First-principles data

crystal & system & functional & remark & activation barrier from the separately adsorbed reactants [eV] \\
\hline
the reaction CH3C(CH)C(CH)CH3* + O* → CH3C(C)C(CH)CH3* + OH* on Ru(10-11) & - & optB88-vdW//rev-vdW-DF2 & the same calculation in rev-vdW-DF2 missed its lab check & 1.26 \\
surface reaction between Al(CH₃)₂* and MoO₂Cl₂* giving Al(CH₃)₂Cl* and MoO₂Cl* on molybdenum (321) & - & rev-vdW-DF2 & this method missed its lab check; the barrier may be too low, as DFT didn't follow the whole path; a much lower path may exist & 2.00 \\
the reaction Ir(EtCp)(chd)* + O* → Ir(cyclo[CH2CHCHCHCHCH])(EtCp)* + OH* on Ir(111) & chd: 1,3-cyclohexadiene & r2SCAN+rVV10//rev-vdW-DF2 & the same calculation in rev-vdW-DF2 missed its lab check & 1.52 \\
the reaction Cu(dmap)2* + H* → Cu(dmap)* + Hdmap* on Cu(111) & Hdmap: 1-dimethylamino-2-propanol, dmap: 1-dimethylamino-2-propoxide & r2SCAN+rVV10//rev-vdW-DF2 & the same calculation in rev-vdW-DF2 missed its lab check; the saddle is only one stage's, and another may be higher; DFT didn't follow the whole path & 0.90 \\
the reaction Me-amd* + HCOOH* → HMe-amd* + HCOO* on Rh(111) & HMe-amd: N,N'-dimethylacetamidine, Me-amd: N,N'-dimethylacetamidinate & optB88-vdW//rev-vdW-DF2 & the same calculation in rev-vdW-DF2 missed its lab check & 0.25 \\